Computed values

Formula & Space group & Case & Functional & Magnetic moment per atom [Bohr magnetons per atom] \\
\hline
tetragonal MgSc3Mn2 & P4/mmm, no. 123 & - & GGA-PBEsol & 0.50 \\
tetragonal GdOCl & P4/nmm, no. 129 & - & DD-RSH-CAM & 2.33 \\
rhombohedral LiFe2IO6 & R3, no. 146 & - & LDA & 0.00 \\
hexagonal Fe3GaSi2 & P6/mmm, no. 191 & (0001) plane strained biaxially by +1.6%, remaining dimensions unchanged & LDA & 0.00 \\
θ-MnN & - & (001) plane strained biaxially by +2.4%, remaining dimensions unchanged & LDA & 0.00 \\
beta-ErH2 & Fm-3m, no. 225 & under biaxial strain of +2% in the (110) plane & LDA+U & 0.93 \\
orthorhombic BaCoO2 & Cmcm, no. 63 & - & HSE & 0.25 \\
rhombohedral RbCrS2 & R3m, no. 160 & - & rVV10+U & 0.75 \\